DFT results

| Formula | Symmetry | Case | Functional | Result |
|---|---|---|---|---|
| In8NAs4Sb3 | P3m1 | - | DFT-LDA | density of states N(E) averaged over approximately EF ± 0.4 eV 0.119 states/eV per atom |
| BaZrS₃ | P6₃/mmc | - | PET-OMat-S (machine-learned potential) | lowest q = 0 optical phonon frequency ν_opt (minus sign if imaginary) -107.1 1/cm |
| ordered In₀.₂Ga₀.₆Al₀.₂Sb₀.₂As₀.₈ | Cm | - | MACE-MPA-0 (machine-learned potential) | lowest q = 0 optical phonon frequency ν_opt (minus sign if imaginary) 48.47 1/cm |
| HfZrVN₃ | P3̄m1 | P3̄m1-ordered, unlike-pair fraction 33% | GGA-PBE | crystallographic density Dx 9.217 g/cm³; mean nearest-neighbour (NN) spacing 2.192 Å; lattice parameter along the a axis 3.160 Å; c-axis lattice parameter 15.11 Å |
| TiCo2PtSi4 | Pm | -1% uniaxial strain along [100] | GGA-PBE | density of states N(E) averaged over approximately EF ± 0.2 eV 0.580 states/eV per atom; elastic strain energy 0.417 meV/atom; axial stress under uniaxial loading (tensile positive) -0.937 GPa |
| HfSi | Cmmm | - | DFT-LDA | density of states N(E) averaged over approximately EF ± 0.2 eV 0.407 states/eV per atom; ⟨vF⟩ 5.269 10⁵ m/s |
| WRuN2 | P3m1 | - | PET-MAD-S 1.6 (machine-learned potential) | ΔHf 0.1 eV atom⁻¹ |
| Al₃P₂Sb | Imm2 | - | MACE-MPA-0 (machine-learned potential) | Debye temperature ΘD from the average sound velocity 403.3 K |